Zn substituting for Al in In2Al2P3As (Fmm2) (1 in 8) was studied in r²SCAN, where its calculated largest gap near E<sub>F</sub> equals 1.648 eV and its calculated HOMO-LUMO gap equals 0.000 eV.

Within HSE06, Br substituting for S (site 3 of 4) in Zn8S4Se3Te (P3m1) (1 in 12) is found to have a calculated largest gap near E<sub>F</sub> of 0.801 eV and a calculated HOMO-LUMO gap of 0.000 eV.

Sn substituting for Si in ZnSiO3 (Ibam) (1 in 12) was studied in optB86b-vdW, where its calculated largest gap near E<sub>F</sub> equals 3.013 eV and its calculated HOMO-LUMO gap equals 3.013 eV.

Within HSE06, a Zr<sub>Nb</sub><sup>0</sup> center in ZrNbO<sub>4</sub> (C2/m) (simulation box of 36 atoms) is found to have a calculated largest gap near E<sub>F</sub> of 3.046 eV and a calculated HOMO-LUMO gap of 0.000 eV.

A Li<sub>Ga</sub> center (3-fold site) in FeGa<sub>3</sub> (P4<sub>2</sub>/mnm) (1/24 substitution) was studied in r²SCAN (remark: doubtful), where its calculated largest gap near E<sub>F</sub> equals 0.358 eV and its calculated HOMO-LUMO gap equals 0.358 eV.

An In<sub>Pb</sub> center (site 1 of 3) in Pb<sub>6</sub>S<sub>2</sub>Se<sub>3</sub>Te (P-3m1) (1/24 substitution) was studied in WC (remark: doubtful: the k-mesh, or the interpolation on it, may be too coarse), where its calculated largest gap near E<sub>F</sub> equals 0.369 eV.

Within HSE06, a V<sub>N</sub><sup>0</sup> center (next to 3 Ca and 3 Sn) in ordered CaSn<sub>0.75</sub>Ge<sub>0.25</sub>N<sub>2</sub> (R-3m) (simulation box of 32 atoms) (remark: doubtful: the moment doesn't fit the electron count, so bands are partly filled on this k-mesh) is found to have a calculated largest gap near E<sub>F</sub> of 0.855 eV, a calculated HOMO-LUMO gap of 0.000 eV, a net μ<sub>spin</sub> per cell of 0.500 μB and a maximum local spin moment of 0.059 μB.

Within GW (G0W0@r2SCAN), a Si<sub>Ge</sub> center in TiGeO<sub>4</sub> (P2<sub>1</sub>2<sub>1</sub>2) (1/8 substitution) is found to have a calculated largest gap near E<sub>F</sub> of 3.952 eV and a calculated HOMO-LUMO gap of 3.952 eV.

NbVCo<sub>2</sub>Ge<sub>2</sub> (Pm) was studied in DD-PBE0, where its calculated largest gap near E<sub>F</sub> equals 1.026 eV and its calculated HOMO-LUMO gap equals 1.026 eV.

A neutral Cu vacancy in RbK4CuO2Se (P4/mmm) (36-atom cell) was studied in HSE06, where its calculated largest gap near E<sub>F</sub> equals 1.301 eV, its net μ<sub>spin</sub> per cell equals 1 μB and its maximum local spin moment equals 0.444 μB.

A Te<sub>Br</sub> center (4-fold site) in CsBr<sub>3</sub> (Pnma) (1/24 substitution) was studied in PBE0, where its calculated largest gap near E<sub>F</sub> equals 2.014 eV, its calculated HOMO-LUMO gap equals 1.993 eV, its net μ<sub>spin</sub> per cell equals 1 μB and its maximum local spin moment equals 0.508 μB.

ordered Mg<sub>0.5</sub>Hg<sub>0.5</sub>Te (C2/c) was studied in HSE06, where its calculated largest gap near E<sub>F</sub> equals 2.336 eV and its calculated HOMO-LUMO gap equals 2.336 eV.